First-principles data

According to r2SCAN+rVV10 on rescaled r2SCAN geometries, a neutral Ta vacancy defect (VTa) in cubic TaC (space group Fm-3m, #225) (referenced to elemental Ta) (remark: not checked against measurements) has an E_form of 3.57 eV.

According to r²SCAN, Pca2_1 HfO2:Al with 6.25% Al on the cation sublattice and 1.56% compensating plus 1.56% uncompensated V_O on the O sublattice (fully relaxed, one Hf30Al2O62 SQS, uniform shift-across (SA) switching path through Pbcm, O passing through the cation planes) (remark: the same calculation in r2SCAN+rVV10 missed its lab check; real films switch at far lower fields) has an intrinsic coercive field for forward switching, from the steepest slope of the energy path of 18.7 MV/cm and an intrinsic coercive field for backward switching, from the steepest slope of the energy path of 16.6 MV/cm.

At the r2SCAN+rVV10 level, the etch step (*Ge)(*Si)(*SiCl)SiCl + HCl(g) → (*Ge)(*SiCl)SiCl2 + *SiH (HCl breaking the Si-Si back bond; Ge in place of one of the site's Si neighbours) on Si(100)-(2×1), with one Cl on each dimer atom (1.18 nm² cell) (remark: this method missed its lab check on barriers; a higher saddle may lie on the way) shows an energy barrier from the adsorbed reactants to the transition state of 1.68 eV, an E(TS) − E(separated reactants) of 1.51 eV, a reverse activation barrier of 1.42 eV and an overall Ea (max. rise from any state to a later state) of 1.68 eV.

According to PBEsol, Bi at the fcc Au Σ9 (221)[1-10] symmetric tilt GB (1 solute atom per 0.77 nm²) (remark: the same calculation in r2SCAN missed its lab check) has an E_seg,min (from a bulk Au substitutional site, negative if bound) of -0.60 eV.